Calculated properties

crystal  symmetry  system  functional  result
NbS2  Pa-3, No. 205  8 GPa  SCAN  D(E) averaged from about 0.4 eV below to about 0.4 eV above EF 0.782 states/eV per atom
SnMoS2Se2  P3m1, No. 156  (0001)-plane biaxial strain: -0.75%  rVV10  D(E) averaged from about 0.4 eV below to about 0.4 eV above EF 0.274 states/eV per atom; strain-induced change in total energy 0.991 meV atom⁻¹; ⟨σ∥⟩ (tension positive) -0.793 GPa
Co3NiSi8  C2/m, No. 12  -  DFT (PBEsol)  D(E) averaged from about 0.4 eV below to about 0.4 eV above EF 0.265 states/eV per atom
Nb2WMoS8  Cm, No. 8  biaxially strained by -3.6% in the (100) plane, cell otherwise fixed  GFN1-xTB (tight binding)  D(E) averaged from about 0.4 eV below to about 0.4 eV above EF 0.623 states/eV per atom